First-principles data

SiH4 adsorbed on GaAs(100)-(2×2), ending in As dimers with one H each, coverage 0.78 per nm², intact by r²SCAN+rVV10 -> shortest nonbonded distance from adsorbate Si to surface As 3.73 Å, largest change in Si-H bond length on adsorption 0.006 Å